r²SCAN+U gives FeMoO6Sr2 [#14] a density of 5.62 g/cm³ and an energy above competing phases of 5 meV/atom. Measurements on FeMoO6Sr2 (double perovskite, P4/mmm) find a density of 5714 kg/m³.
r²SCAN+rVV10 predicts that Bi2O6TiZn [#1] has a density of 7.77 g/cm³ and a cohesive energy of 4.87 eV/atom.
r²SCAN gives Au2BaCl4F2Pb [#35] a density of 6.27 g/cm³, an energy above competing phases of 45 meV/atom and a cohesive energy of 3.65 eV/atom.
r²SCAN+rVV10 gives K2PtSe2 [#71] a density of 5.43 g/cm³ and a cohesive energy of 3.74 eV/atom.
r²SCAN+rVV10 predicts that Ca3Rh5As [R-3m] has a density of 7.55 g/cm³, an energy above competing phases of 43 meV/atom, a cohesive energy of 4.89 eV/atom and a states at Fermi level of 0.58 per eV per atom.
r²SCAN gives double perovskite Ba2InO6Ta a density of 7.72 g/cm³, an energy above competing phases of -88 meV/atom and a cohesive energy of 6.11 eV/atom.
r²SCAN+rVV10 predicts that brownmillerite GaMnO5Sr2 has a density of 5.33 g/cm³, an energy above competing phases of -8 meV/atom and a cohesive energy of 5.42 eV/atom.
GGA-PBE predicts that CsLi4Cl5 [P4/nmm] has a density of 2.53 g/cm³, an energy above competing phases of 37 meV/atom and a cohesive energy of 3.30 eV/atom.
r²SCAN gives Rh3Ti2Zr3 [#193] a density of 7.92 g/cm³, an energy above competing phases of 31 meV/atom, a cohesive energy of 6.03 eV/atom and a states at Fermi level of 0.90 per eV per atom.
r²SCAN gives KCdP [P-6m2] a density of 3.58 g/cm³, an energy above competing phases of 18 meV/atom and a cohesive energy of 2.23 eV/atom.
GGA-PBE gives ScHf3Ni2 [Fmm2] a density of 10.63 g/cm³, an energy above competing phases of 48 meV/atom, a cohesive energy of 5.78 eV/atom and a states at Fermi level of 1.11 per eV per atom.
r²SCAN gives LiSc2Ga3 [P63/mmc] a density of 4.79 g/cm³, a cohesive energy of 3.54 eV/atom and a states at Fermi level of 0.46 per eV per atom.
GGA-PBEsol predicts that GaInPd2 [#194] has a density of 9.80 g/cm³ and a states at Fermi level of 0.27 per eV per atom.
r²SCAN gives ClNa [#140] a density of 1.60 g/cm³, an energy above competing phases of 74 meV/atom and a cohesive energy of 3.21 eV/atom. Measurements on ClNa (Fm-3m) find a cohesive energy of 640.15 kJ/mol (enthalpy of atomisation at 298 K). Measurements on ClNa (rocksalt, Fm-3m) find a density of 2.163 g/cm³ (single crystal).
r²SCAN gives LaUSe5 [Pmmn] a density of 7.52 g/cm³, an energy above competing phases of 42 meV/atom, a cohesive energy of 4.69 eV/atom and a states at Fermi level of 0.20 per eV per atom.
r²SCAN predicts that CCa2F2N2 [#164] has a density of 2.66 g/cm³, an energy above competing phases of 11 meV/atom and a cohesive energy of 5.70 eV/atom.
r²SCAN+D4 gives F3OP [#62] a density of 2.22 g/cm³ and an energy above competing phases of 30 meV/atom. In the lab, F3OP (phase not stated) shows a density of 1.7 g/cm³ (at the melting point).
r²SCAN gives Mg2NiZn [#12] a density of 4.39 g/cm³, an energy above competing phases of 79 meV/atom, a cohesive energy of 2.50 eV/atom and a states at Fermi level of 0.46 per eV per atom.
r²SCAN gives scheelite-type O4SiZr a density of 5.15 g/cm³, an energy above competing phases of 69 meV/atom and a cohesive energy of 6.97 eV/atom. Experimentally, it has a density of 5.19 g/cm³ (scheelite type).
GGA-PBE predicts that B6PaUW2 [#187] has a density of 12.49 g/cm³, an energy above competing phases of 26 meV/atom, a cohesive energy of 7.26 eV/atom and a states at Fermi level of 0.78 per eV per atom.
r²SCAN+U predicts that OV [#12] has a density of 5.23 g/cm³ and a states at Fermi level of 0.15 per eV per atom. In experiments on OV (Fm-3m), the density is 5.76 g/cm³ (288 to 298 K).
r²SCAN predicts that Na2O10Si3Te [#2] has a density of 4.11 g/cm³, an energy above competing phases of 32 meV/atom and a cohesive energy of 5.28 eV/atom.
r²SCAN+rVV10 predicts that Ba3P14 [P-1] has a density of 3.19 g/cm³ and a cohesive energy of 3.87 eV/atom.
r²SCAN+rVV10 gives SrPbF4 [P4/mmm] a density of 6.22 g/cm³, an energy above competing phases of 5 meV/atom and a cohesive energy of 4.86 eV/atom.
r²SCAN gives BO4W [#88] a density of 9.06 g/cm³, an energy above competing phases of 291 meV/atom and a cohesive energy of 6.33 eV/atom.
r²SCAN gives BaCu2Se4Sn [#40] a density of 5.43 g/cm³, an energy above competing phases of -1 meV/atom and a cohesive energy of 3.78 eV/atom. Experiment gives it a density of 5.555 g/cm³ (orthorhombic, calculated from X-ray cell).
GGA-PBE predicts that marcasite N2Os has a density of 13.14 g/cm³, an energy above competing phases of 545 meV/atom, a cohesive energy of 5.78 eV/atom and a states at Fermi level of 0.27 per eV per atom.
r²SCAN+U predicts that FeO2 [Pa-3] has a density of 5.03 g/cm³, an energy above competing phases of 333 meV/atom and a states at Fermi level of 0.02 per eV per atom.
r²SCAN gives Ru2SnU2 [#127] a density of 13.10 g/cm³, a cohesive energy of 5.72 eV/atom and a states at Fermi level of 0.97 per eV per atom.
r²SCAN+rVV10 gives half-Heusler MnPtSn [F-43m] a density of 10.38 g/cm³, an energy above competing phases of -33 meV/atom, a cohesive energy of 4.89 eV/atom and a states at Fermi level of 0.56 per eV per atom.
GGA-PBE gives monoclinic Bi2Pd a density of 11.09 g/cm³, an energy above competing phases of -32 meV/atom, a cohesive energy of 3.16 eV/atom and a states at Fermi level of 0.39 per eV per atom. In experiments on it, the density is 11.5 g/cm³ (froodite, synthetic, measured).
r²SCAN predicts that BTaW [#63] has a density of 16.23 g/cm³, an energy above competing phases of 21 meV/atom, a cohesive energy of 7.96 eV/atom and a states at Fermi level of 0.29 per eV per atom.